| compound | case | method | remark | ΔE<sub>vac</sub> (adsorbate-covered minus adsorbate-free surface) [eV] |
|---|---|---|---|---|
| (101) surface of α-cristobalite SiO<sub>2</sub> with a single-silanol density of 4.9 nm⁻² | intact adsorbed hexafluoroacetylacetone (enol), θ = 0.61 nm⁻² | r2SCAN on r2SCAN+rVV10 geometries | - | -0.40 |
| HfO<sub>2</sub> (amorphous, 6.7 surface OH per nm²) | reacted HfCp(NMe2)3 (split into C9H17HfN2 (on O) and C2H7N (with H from the slab, with no bond to the surface)), θ = 0.84 nm⁻² | r2SCAN on r2SCAN+rVV10 geometries | one small patch, and a learned potential made the glass; other products may be lower | 0.51 |
| hydroxylated α-Al<sub>2</sub>O<sub>3</sub>(0001) termination with 15.3 μ-OH/nm² | reacted HBr (split into Br (with no bond to the surface) and H (on O)), θ = 0.73 nm⁻² | r2SCAN on r2SCAN+rVV10 geometries | other products may be lower | 1.23 |